First-principles data

| compound | case | theory | remark | result |
|---|---|---|---|---|
| amorphous oxide with a metal composition of In:Ga:Zn = 3:1:1 | Ga atom (bonded to 4 O; 3.93 Å from the defect) at an O vacancy holding one H (charge +1; as H on metal; the missing O was bonded to 2 In and 1 Ga; nearest metals Ga at 1.6 Å, In at 2.2 Å, In at 2.6 Å, In at 3.2 Å and In at 3.6 Å) | r2SCAN | such values missed their lab check; a learned potential made the glass | ⁷¹Ga quadrupole coupling constant (C_Q) -18.0 MHz; asymmetry parameter η of the electric field gradient tensor 0.73 |
| dissociation step *CCH2CH2CCCH2CHC → *CCH2CH2C + *CCH2CHC on O/Ir(211) with 3.7 O atoms per nm² already on the surface | 1.09 nm² surface supercell | rev-vdW-DF2 | - | TS bond distance of the cleaving C–C bond 1.86 Å; transition-state imaginary-mode wavenumber with immobile slab atoms, sign dropped 293 cm^-1; Bader charge on the adsorbate in the transition state (net) -0.75 e; zero-point energy correction to the forward activation energy -0.05 eV |